DFT results

Within PBE, an alpha-Co(0001) slab [No. 194] (5.9 Å thick) (remark: doubtful: it includes the strain energy of another functional's geometry) is found to have a surface energy of 2.15 J/m2. Experiment gives Co (β (HCP), P63/mmc) a mean surface energy of 2.1 J/m². Within PBE, a CoNiSi4(11-20) slab [No. 166] (5.7 Å thick) (remark: doubtful: it includes the strain energy of another functional's geometry) is found to have a surface energy of 1.56 J/m2. Within BLYP, the (010) surface of ZrTiSi2 [Pmc21] (15.4 Å film) (remark: doubtful: it includes the strain energy of another functional's geometry) is found to have a surface energy of 1.74 J/m2. Within PET-OMat-S (machine-learned potential), a RuNiGe2(110) slab [No. 123] (6.4 Å thick) is found to have a surface energy of 0.70 J/m2. a W2MoGeSi5(010) slab [No. 8] (9.1 Å thick) was studied in r2SCAN+SOC (remark: doubtful: it includes the strain energy of another functional's geometry), where its surface energy equals 2.25 J/m2. The (110) surface of In2PAs [I-42d] (8.6 Å film) was studied in r2SCAN, where its surface energy equals 0.63 J/m2. The (110) surface of Fe2CoNi [Pmmm] (6.1 Å film) was studied in LDA (remark: doubtful: it includes the strain energy of another functional's geometry), where its surface energy equals 3.09 J/m2. Within PET-OMat-S (machine-learned potential), the (110) surface of Mn2Fe2Co [C2/m] (11.1 Å film) is found to have a surface energy of 2.61 J/m2. Within PBE, a PdNiBi2(11-20) slab [No. 164] (6.3 Å thick) (remark: doubtful: it includes the strain energy of another functional's geometry) is found to have a surface energy of 0.84 J/m2. an InGaN2(010) slab [No. 166] (9.5 Å thick) was studied in r2SCAN, where its surface energy equals 1.58 J/m2. Within MACE-MPA-0 (machine-learned potential), the (010) surface of PtPdSi2 [Pmc21] (18.2 Å film) is found to have a surface energy of 1.75 J/m2. Within PBEsol, an AgInTe2(11-20) slab [No. 166] (6.3 Å thick) is found to have a surface energy of 0.52 J/m2. The (0001) surface of Mn3Ir [P63/mmc] (8.0 Å film) was studied in MACE-MPA-0 (machine-learned potential), where its surface energy equals 2.31 J/m2. Within BLYP, a TiSiO4(100) slab [No. 65] (9.4 Å thick) (remark: doubtful: it includes the strain energy of another functional's geometry) is found to have a surface energy of 0.64 J/m2. Within PBEsol, a Co2GeSi(001) slab [No. 4] (13.7 Å thick) (remark: doubtful: it includes the strain energy of another functional's geometry) is found to have a surface energy of 2.24 J/m2. Within PET-MAD-S 1.6 (machine-learned potential), a Ni3Si(111) slab [No. 221] (10.1 Å thick) is found to have a surface energy of 2.14 J/m2. Within PET-MAD-S 1.6 (machine-learned potential), a GeSi2C2Sn(100) slab [No. 119] (3.5 Å thick) is found to have a surface energy of 0.91 J/m2. Within PET-OMAD-S (machine-learned potential), a zinc-blende AlP(110) slab (5.8 Å thick) is found to have a surface energy of 1.07 J/m2. a ZrTaNb2N4(11-20) slab [No. 156] (6.0 Å thick) was studied in r2SCAN+D3(BJ)-ATM (remark: doubtful: it includes the strain energy of another functional's geometry), where its surface energy equals 2.89 J/m2. Within PET-OMAD-S (machine-learned potential), the (001) surface of monoclinic ZrO2 [P21/c] (10.6 Å film) (remark: doubtful: the cells may differ in a second way, such as a distortion that only some of them made, so their differences needn't come from the stated change) is found to have a surface energy of 1.49 J/m2. When ZrO2 (monoclinic, P21/c) is measured, the mean surface energy is 1.9 J/m² (surface enthalpy, derived from calorimetric data). an In(110) slab [No. 225] (10.1 Å thick) was studied in PET-OMAD-S (machine-learned potential), where its surface energy equals 0.47 J/m2. Measurements on In (I4/mmm) find a mean surface energy of 0.63 J/m² (generally measured just below melting point). Within PBE, a delta′-NbN(11-20) slab [No. 194] (8.9 Å thick) (remark: doubtful: it includes the strain energy of another functional's geometry) is found to have a surface energy of 2.65 J/m2. an AlBAs2(110) slab [No. 12] (10.5 Å thick) was studied in SevenNet-0 (machine-learned potential), where its surface energy equals 0.68 J/m2. a rutile IrO2(100) slab (4.5 Å thick) was studied in PBE, where its surface energy equals 1.76 J/m2.